DFT results

- otherwise clean Ge(001)-2×1, strained by −1.5% in its plane, reaction GeH3* → GeH2* + H* (decomposition of an adsorbed fragment; the group's H moves to a surface Ge atom that is three or more bonds from its site) at the two atoms of one dimer (Ge-GeH3 and Ge-H), 2.48 nm² cell: r²SCAN+rVV10 (remark: this method missed its lab check on barriers; a lower path may exist) activation energy barrier (E_a) 1.27 eV, activation energy of the reverse reaction 0.74 eV